Computed values

Formula, Symmetry, Theory, Remark, SrAgAl6–SrAgGa6 mixing energy (P4/mmm endmembers as reference) [meV/atom]
SrAgAlGa5, P4mm, r2SCAN, doubtful: the cell and its end members may not have kept one structure, 13.76